At the transition-state theory on r2SCAN+rVV10 level, tricarbonyl(trimethylenemethane)ruthenium adsorbed on bare Cu(110) (1.08 nm² cell) (remark: the adsorbed molecule has a nearly broken bond) shows an Arrhenius activation energy for molecular desorption (250 °C) of 2.90 eV, a log10 of the prefactor of molecular desorption in s⁻¹ at 250 °C of 18.7, a log10(k_des/s⁻¹) for molecular desorption at 150 °C of -15.9, a log10(k_des/s⁻¹) for molecular desorption at 250 °C of -9.2, a log10(k_des/s⁻¹) for molecular desorption at 350 °C of -4.8 and a log10(k_des/s⁻¹) for molecular desorption at 450 °C of -1.6.

According to optB88-vdW//r2SCAN+rVV10, the reaction O-H* + Hf(NMe2)4 → O-Hf(NMe2)3* + HNMe2 (Hf(NMe2)4 = tetrakis(dimethylamido)hafnium) at a full inhibitor layer of aniline (bound by aniline + OH* → C6H6N* + H2O; 4.6 per nm²), less one molecule per cell, on hydroxylated monoclinic HfO2(-111), with 2.3 terminal OH and 2.3 bridging OH per nm² (1.31 nm² cell) (remark: not checked against measurements) has an overall energy change of reaction from isolated reactants to isolated products of 1.28 eV.

According to transition-state theory on r2SCAN+rVV10, the reaction HfCl4 → HfCl3* + Cl* at a full inhibitor layer of N,N-dimethylaniline (bound by PhNMe2 → C8H10N* + ½ H2; 1.9 per nm²) on bare Ru(0001) (1.57 nm² cell, gas at 10 Pa) (remark: not checked against measurements; from a constrained structure, not a true saddle; the inhibitors move aside, over an unknown barrier; the top may be a constrained point on the way into the layer; with estimated vibrations) has a base-10 logarithm of the Arrhenius A factor for reaction from the adsorbed precursor state in s⁻¹ at 250 °C of 12.4.

According to transition-state theory on rev-vdW-DF2//r2SCAN+rVV10, the reaction Mo(CO)6 → Mo(CO)5* + CO* at a full inhibitor layer of trichloro(propyl)silane (bound by Si(nPr)Cl3 → SiC3H7Cl2* + Cl*; 1.7 per nm²), less one molecule per cell, on clean TiN(100) (lateral cell area 1.78 nm², under 10 Pa of gas) (remark: not checked against measurements; its electronic state is in doubt; with estimated vibrations) has an Arrhenius activation energy of the surface reaction starting from the adsorbed state at 250 °C of 0.94 eV, a log k (base 10, k in s⁻¹) for the surface reaction from the adsorbed state at 250 °C of 4.1, a log10 kr (reverse reaction, kr in s⁻¹) at 250 °C of 11.5 and a log10 of the forward rate per site in s⁻¹ at 250 °C, ignoring the reverse reaction of -1.0.

At the transition-state theory on HSE06-D3(BJ)//r2SCAN+rVV10 level, MoCl5 adsorbed on a full inhibitor layer of benzoic acid (bound by PhCOOH + OH* → C7H5O2* + H2O; 3.4 per nm²) on amorphous SiO2 with 4.1 OH per nm² (1.45 nm² cell, gas at 10 Pa) (remark: not checked against measurements; one patch of a glass that a learned potential made; the slab has a lower form; with estimated vibrations) shows a log10 of the equilibrium site occupancy (fraction of sites) by the intact molecule at 400 °C, neglecting reactions of -7.3.

At the transition-state theory on r2SCAN+rVV10 level, the reaction C6H5S* + H2O → PhSH + OH* at a full inhibitor layer of benzenethiol (bound by PhSH → C6H5S* + ½ H2; 2.0 per nm²) on clean W(110) (lateral cell area 1.48 nm², under 10 Pa of gas) (remark: this method missed its lab check on layers' densities and losses) shows a log10 of the first-order rate constant for desorption of the gaseous product in s⁻¹ at 250 °C of -10.3 and a log10 γ (γ = reaction probability per collision) at 250 °C of -31.8.